First-principles data

r2SCAN+rVV10 run on amorphous MoO3 with 4.1 OH per nm² (a model of molybdenum's native oxide), tetrakis(dimethylamido)hafnium adsorbed on a full inhibitor layer of bis(dimethylamino)dimethylsilane (bound by SiMe2(NMe2)2 + H* → SiC4H12N* + C2H7N; 2.0 per nm²), 1.46 nm² cell (remark: not checked against measurements; includes a rearrangement of the surface; one patch of a glass that a learned potential made) finished: energy change on adsorption of the intact molecule (negative if bound) = -1.27 eV
transition-state theory on rev-vdW-DF2//r2SCAN+rVV10 run on bare Mo(110) surface, reaction MoO2Cl2 → MoO2Cl* + Cl* at a full inhibitor layer of hexanethiol (bound by HexSH → C6H13S* + ½ H2; 5.9 per nm²), less one molecule per cell,, 1.54 nm² cell, gas at 10 Pa (remark: not checked against measurements; from a constrained structure, not a true saddle; the adsorbed precursor is ionized, so this holds only at about one per cell; the inhibitors move aside, over an unknown barrier; the rate leaves out the wait in a deeper state, so may be far too fast; the reference layer relaxed to a lower form; the top may be a constrained point on the way into the layer; with estimated vibrations) finished: base-10 logarithm of the unimolecular rate constant from the adsorbed state in s⁻¹ at 400 °C = 6.4